trigonal Ba3NiSb2O9 (No. 164), substitutional Sn impurity at the Sb site, 1 in 4 by r²SCAN → lattice constant a 5.746 Å, lattice constant c 7.080 Å, mean distance from the doped site to its 6 nearest neighbours 2.069 Å, change in volume per atom -0.530 %
sodalite-type Mg4P6N12S, substitutional Ag impurity at the Mg site, 25% Ag by r²SCAN → lattice constant a 8.326 Å, mean distance from the doped site to its 3 nearest neighbours 2.279 Å, change in volume per atom 1.474 %
O1-nickel(IV) oxide (No. 164), substitutional Ge impurity at the Ni site, 1 in 9 by r²SCAN+D3(BJ) → lattice constant a 2.790 Å, lattice constant c 4.382 Å, mean distance from the doped site to its 6 nearest neighbours 1.899 Å, change in volume per atom 1.285 %
hexagonal titanium diboride, substitutional Cl impurity at the B site, 1 in 16 by r²SCAN → lattice constant a 3.091 Å, lattice constant c 3.258 Å, mean distance from the doped site to its 3 nearest neighbours 2.056 Å, change in volume per atom 5.247 %